{"compound": "a shorted capacitor of tetragonal (P4mm) PbTiO3 (001) between Ni-ended NiAl(001) electrodes", "system": "16 cation planes thick, ending in TiO2 below and PbO above, CsCl-type NiAl strained to fit the film, abrupt single-domain model, polarized away from the top interface, at the interface that the polarization points toward", "method": "r²SCAN+rVV10", "remark": "not checked against measurements", "2D density of Ti(film)···Al(electrode) close contacts [per nm²]": 6.6, "minimum distance between Ti in the film and Al in the electrode [Å]": 3.21, "mean contact distance between the film's titanium and the electrode's aluminum atoms [Å]": 3.21}
{"compound": "bilayer of MoSiGeN4 (N-Si-N-Mo-N-Ge-N from the bottom) with its upper layer shifted 1/6 of the cell's long diagonal from AbBcBbA AbBcBbA stacking", "system": "sites lettered from the bottom, anions in capitals, AbBcBbA BcCaCcB is at 1/3", "method": "r²SCAN+rVV10", "remark": "not checked against measurements", "E − E(AbBcBbA BcCaCcB) [meV per unit cell]": 41.15, "spacing of the atomic planes bounding the van der Waals gap [Å]": 3.205, "potential step (top vacuum minus bottom vacuum) [mV]": -1027.7}
{"compound": "quartz (SiO2)", "space_group": "P3221", "system": "defect pair of Na in an interstitial position and Hf replacing Si (Na_i–Hf_Si), defect charge of +1", "method": "r²SCAN", "remark": "such values missed their lab check", "Si 2p binding-energy shift from the defect-free crystal in the initial-state approximation (average of 2 atoms 4.0 Å from the defect center) [eV]": 0.95}
{"compound": "glassy TiSi2O6", "system": "reaction Ti-O + NH3 → Ti-NH2 + H-O of one molecule with one Ti-O bond, for one 1.82 Å Ti–O bond chosen for its low-energy transition state, attacked Ti coordinated by 4 O, leaving O by 2 Ti, Ti–O–Ti angle 131°", "method": "r²SCAN+rVV10", "remark": "a learned potential made the glass", "ZPE correction to the energy of the unreacted molecule next to the bond (relative to the free gas and bare glass) [eV]": 0.14}